{"formula": "RhAl", "sg": "Pm-3m", "case": "Zr migration by the vacancy mechanism, on Al's site, paired with a vacancy of Al, rich limits set by the pure elements or spontaneous vacancies, ignoring other compounds", "xc": "DFT-r2SCAN", "remark": "this method missed its lab check; diffusion in real samples may be far faster", "activation energy of diffusion with equilibrium vacancies, Rh-rich [eV]": 2.26, "activation energy of diffusion with equilibrium vacancies, Al-rich [eV]": 4.04}
{"formula": "Si(111)-(2×2) with adatoms and rest atoms and 2.0 HCl nm⁻² adsorbed on the initially clean surface", "case": "removal of one surface atom as SiCl(g), 1.53 nm^2 surface supercell", "xc": "HSE06//r2SCAN+rVV10", "remark": "not checked against measurements; a rebuilt layer, which a real surface needn't reach; an upper bound", "lowest removal energy found among the sites, with any ligands supplied by the surface [eV]": 4.54}
{"formula": "monoclinic HfO2", "case": "Sn(Hf)–Cu(i) center, charge +2, spin 1/2, about C1 symmetry, nucleus: Cu with 4 O at 1.90 to 1.93 Å, 1 Sn at 2.53 Å and 1 Hf at 2.56 Å, part of the defect and with the most spin", "xc": "PBEsol on HSE06 geometries", "remark": "transition-metal guests' couplings missed their lab check; the orbital term is left out, and may be large", "⁶³Cu anisotropic hyperfine constant b (A∥ = a + 2b) [MHz]": -206}
{"formula": "Mg3CdTe4", "sg": "P-43m", "case": "B(Mg) center, ordered alloy", "xc": "DD-RSH-CAM", "remark": "a further charge may be stable; this method missed its lab check", "highest thermodynamically stable charge state [e]": 1, "lower end of the stable charge-state range [e]": -1}
{"formula": "argutite (GeO2)", "case": "Br(i) center, at the global minimum of its migration energy profile", "xc": "DFT-PBEsol", "remark": "not checked against measurements", "relaxation volume in charge state +1 with the Fermi level at the valence band maximum [Å^3]": 25.6, "relaxation volume ΔV_rel of the +1 charge state, Fermi energy at the conduction band edge [Å^3]": 33.8}
{"formula": "HfB2", "sg": "P6/mmm", "case": "W migration by the vacancy mechanism, on Hf's site, paired with a vacancy of Hf", "xc": "DFT-r2SCAN", "remark": "this method missed its lab check; may not be converged with the cell's size; a lower path may be missing", "diffusion activation energy at constant vacancy concentration [eV]": 6.37}
{"formula": "nucleophilic cleavage of the Si–O bond in Si(OH)3-OH by aqueous F⁻", "case": "extra explicit waters: 4, etchant: 1 M, mechanism: associative", "xc": "DLPNO-CCSD(T)/CBS//B3LYP-D4 plus ωB97M-V/SMD solvation", "remark": "this method missed its lab check; the change with temperature is unreliable", "log10(k_Eyring/s⁻¹) per bond at 80 °C with 1 mol/L etchant": 0.1}
{"formula": "Si2H6(ad) → 2 SiH3(ad) on Si-terminated NbSi2(10-12), precovered with 13.7 Si per nm²", "case": "cell cross-section 1.53 nm^2", "xc": "harmonic transition-state theory on RPBE//rev-vdW-DF2", "remark": "the layer has a lower arrangement that the search missed; the reactant is unbound in this method, so this means little", "log10 of the forward rate constant in s⁻¹ at 200 °C": -0.3, "log10 of the forward rate constant in s⁻¹ at 300 °C": 1.8, "log10 of the forward rate constant in s⁻¹ at 400 °C": 3.2}